monolayer WSe2 with an adsorbed Re_4 cluster, minimum-energy piled-up or vertical arrangement by r2SCAN+rVV10 → shortest Re-Re distance within the cluster 2.21 Å, shortest distance to a surface Se atom 2.36 Å, net Bader charge on the cluster 0.63 e, net Hirshfeld spin moment on the cluster 1.6 μB, adhesion energy against the free cluster frozen in this shape (positive if bound) 3.86 eV
a 2-atom Re cluster on W(110), lowest flat-lying form by r2SCAN+rVV10 → shortest Re-Re distance within the cluster 2.64 Å, shortest distance to a surface W atom 2.42 Å, net Bader charge on the cluster -0.98 e, net Hirshfeld spin moment on the cluster 0.0 μB, adhesion energy against the free cluster frozen in this shape (positive if bound) 12.18 eV